DFT results

According to PBE+D3(BJ), rhombohedral PbSnP₂ (R3m) has a lowest optical phonon at the zone centre (negative if imaginary) of 34.86 cm⁻¹. At the MACE-MPA-0 (machine-learned potential) level, monoclinic sodium aurate (NaAuO₂) (C2/m) shows a lowest optical phonon at the zone centre (negative if imaginary) of 86.23 cm⁻¹. According to PBEsol, cotunnite-type strontium hydride has a lowest optical phonon at the zone centre (negative if imaginary) of 80.54 cm⁻¹, a mean electronic relative permittivity of 4.329 and a long-wavelength refractive index (mean over directions) of 2.080. At the MACE-MPA-0 (machine-learned potential) level, LiLaZn4Ge4 (P4mm) shows a lowest optical phonon at the zone centre (negative if imaginary) of -30.30 cm⁻¹. At the PW91 level, cubic KTl₂Bi (Fm-3m) shows a lowest optical phonon at the zone centre (negative if imaginary) of 54.56 cm⁻¹. According to LDA, K2TaNbO6 (Fm-3m) has a lowest optical phonon at the zone centre (negative if imaginary) of -29.81 cm⁻¹, a mean electronic relative permittivity of 5.954, a long-wavelength refractive index (mean over directions) of 2.440 and a birefringence (extraordinary less ordinary index) of 0.000. As measured, KTa0.5Nb0.5O3 (alloy) has a refractive index of 2.275 (film, at 488 nm). According to PET-OMat-S (machine-learned potential), hexagonal ordered Cs₃P₀.₅As₀.₅ (P-6m2) has a lowest optical phonon at the zone centre (negative if imaginary) of 31.82 cm⁻¹. According to PET-MAD-S 1.6 (machine-learned potential), tetragonal HfTi₂N₃ (I4/mmm) has a lowest optical phonon at the zone centre (negative if imaginary) of 131.4 cm⁻¹. At the PET-OMat-S (machine-learned potential) level, D022 tantalum trialuminide (under uniaxial strain of +2% in the [110] direction) shows a lowest optical phonon at the zone centre (negative if imaginary) of 167.5 cm⁻¹. At the PBEsol level, hexagonal Ca₃BPO₃ (P6₃/mmc) shows a lowest optical phonon at the zone centre (negative if imaginary) of 80.91 cm⁻¹. According to r2SCAN, tetragonal Ba₂BiTaO₆ (I4/m) (under uniaxial strain of -1.2% in the [001] direction) has a lowest optical phonon at the zone centre (negative if imaginary) of -56.27 cm⁻¹. According to PBEsol, delafossite LuAgO2 (R-3m) has a lowest optical phonon at the zone centre (negative if imaginary) of 77.86 cm⁻¹, a mean electronic relative permittivity of 5.377, a long-wavelength refractive index (mean over directions) of 2.319 and a birefringence (extraordinary less ordinary index) of -0.092. At the MACE-MPA-0 (machine-learned potential) level, Ca2PbZrO6 (Fm-3m) shows a lowest optical phonon at the zone centre (negative if imaginary) of -238.6 cm⁻¹. At the SevenNet-l3i5 (machine-learned potential) level, trigonal W₇CrN₈ (P3m1) shows a lowest optical phonon at the zone centre (negative if imaginary) of 55.23 cm⁻¹. At the PET-OMAD-S (machine-learned potential) level, orthorhombic ordered Ta₀.₅Nb₀.₅P (Imm2) (+2% biaxial strain parallel to (001)) shows a lowest optical phonon at the zone centre (negative if imaginary) of 148.1 cm⁻¹. According to PBEsol+D3(BJ), trigonal Mg₂ZnO₃ (P-3m1) has a lowest optical phonon at the zone centre (negative if imaginary) of 147.4 cm⁻¹, a mean electronic relative permittivity of 3.751, a long-wavelength refractive index (mean over directions) of 1.937 and a birefringence (extraordinary less ordinary index) of -0.021.